Calculated properties

With r2SCAN, we obtain for WMo$_2$PtN in P4/mmm, tetragonal a maximum ρλ over the transport axes of 8.56 ×10⁻¹⁶ Ω m².

With r2SCAN, we obtain for Ba$_2$Ni$_4$CuSi$_4$ in C2/m, monoclinic a maximum ρλ over the transport axes of 38.2 ×10⁻¹⁶ Ω m².

Calculations on Mo5Mn in Cmmm with r2SCAN yield a maximum ρλ over the transport axes of 13.8 ×10⁻¹⁶ Ω m² and a charge-current spin polarization P$_j$ of -25 %.

With r2SCAN, we obtain for Y$_2$Zn$_{15}$Ga$_2$ in R$\bar{3}$m, rhombohedral a maximum ρλ over the transport axes of 21.6 ×10⁻¹⁶ Ω m².

With r2SCAN, we obtain for Pd$_6$Zn$_5$Si in Immm, orthorhombic a maximum ρλ over the transport axes of 15.5 ×10⁻¹⁶ Ω m².

With r2SCAN, we obtain for Y4RuZn3 in P4/mmm a maximum ρλ over the transport axes of 17.1 ×10⁻¹⁶ Ω m².

Calculations on ZrTe$_3$ (zirconium tritelluride) in P2$_1$/m, monoclinic with r²SCAN+rVV10 yield a maximum ρλ over the transport axes of 339 ×10⁻¹⁶ Ω m².

With r2SCAN, we obtain for NiGe4 in I4/mmm a maximum ρλ over the transport axes of 10.1 ×10⁻¹⁶ Ω m².

With r2SCAN, we obtain for CrNi14Ir in Amm2 a maximum ρλ over the transport axes of 11.8 ×10⁻¹⁶ Ω m² and a charge-current spin polarization P$_j$ of 36 %.

With r2SCAN, we obtain for SrPt$_2$InSn in P2$_1$/m, monoclinic a maximum ρλ over the transport axes of 26.6 ×10⁻¹⁶ Ω m².

With r2SCAN, we obtain for Pd14ZnAl in P4/mmm a maximum ρλ over the transport axes of 10.8 ×10⁻¹⁶ Ω m².

With r2SCAN, we obtain for La$_{12}$AlGe$_5$ in Immm, orthorhombic a maximum ρλ over the transport axes of 62.4 ×10⁻¹⁶ Ω m² and a charge-current spin polarization P$_j$ of -16 %.

Calculations on Ti3NiZn2 in P4mm with r2SCAN yield a maximum ρλ over the transport axes of 80.4 ×10⁻¹⁶ Ω m².

Calculations on CaAgGa$_2$Al$_2$ in P$\bar{3}$m1, trigonal with r2SCAN yield a maximum ρλ over the transport axes of 18.0 ×10⁻¹⁶ Ω m².

With r2SCAN, we obtain for Sc$_4$Pd$_2$AgAu in R$\bar{3}$m, rhombohedral a maximum ρλ over the transport axes of 10.3 ×10⁻¹⁶ Ω m².

Calculations on Mn3RuPt12 in P4/mmm with r2SCAN yield a maximum ρλ over the transport axes of 13.0 ×10⁻¹⁶ Ω m² and a charge-current spin polarization P$_j$ of 31 %.

Calculations on SrRhZnIn in R3m with r2SCAN yield a maximum ρλ over the transport axes of 45.8 ×10⁻¹⁶ Ω m².

Calculations on PtRhTe2 in R3m with r²SCAN+rVV10 yield a maximum ρλ over the transport axes of 19.3 ×10⁻¹⁶ Ω m².

Calculations on Hf$_2$Ni$_3$As$_3$ in Pnma, orthorhombic with r2SCAN yield a maximum ρλ over the transport axes of 28.5 ×10⁻¹⁶ Ω m².

Calculations on NdNiIn4 in Cmcm with r2SCAN yield a maximum ρλ over the transport axes of 30.9 ×10⁻¹⁶ Ω m².

With r2SCAN, we obtain for Ca2Ru2C3 in P21/c a maximum ρλ over the transport axes of 45.9 ×10⁻¹⁶ Ω m².

With r2SCAN, we obtain for Y6Ir5Pd in Immm a maximum ρλ over the transport axes of 27.4 ×10⁻¹⁶ Ω m².

With r2SCAN, we obtain for Cu$_3$Ag in C2/c, monoclinic a maximum ρλ over the transport axes of 8.86 ×10⁻¹⁶ Ω m².

With r²SCAN+rVV10, we obtain for In$_5$Bi$_3$ in Cmmm, orthorhombic a maximum ρλ over the transport axes of 13.0 ×10⁻¹⁶ Ω m².

Calculations on ZrAuAl in P$\bar{6}$2m, hexagonal with r2SCAN yield a maximum ρλ over the transport axes of 108 ×10⁻¹⁶ Ω m².

With r2SCAN, we obtain for MgRh$_2$In in P4/mmm, tetragonal a maximum ρλ over the transport axes of 12.6 ×10⁻¹⁶ Ω m².

Calculations on AuIn$_6$Sn$_2$ in P$\bar{6}$2m, hexagonal with r2SCAN yield a maximum ρλ over the transport axes of 13.7 ×10⁻¹⁶ Ω m².

Calculations on Ta$_2$Nb$_4$C$_3$P$_3$ in C2/c, monoclinic with r2SCAN yield a maximum ρλ over the transport axes of 14.2 ×10⁻¹⁶ Ω m².

Calculations on La$_3$Cu$_3$Si in C2/m, monoclinic with r2SCAN yield a maximum ρλ over the transport axes of 39.5 ×10⁻¹⁶ Ω m² and a charge-current spin polarization P$_j$ of -7 %.

With r2SCAN, we obtain for BaPt$_2$Ga in R$\bar{3}$m, rhombohedral a maximum ρλ over the transport axes of 50.3 ×10⁻¹⁶ Ω m².

With r2SCAN, we obtain for Pd4Cu4Au3 in Immm a maximum ρλ over the transport axes of 16.0 ×10⁻¹⁶ Ω m².

Calculations on Sc6Ni2N in P21/c with r2SCAN yield a maximum ρλ over the transport axes of 34.4 ×10⁻¹⁶ Ω m².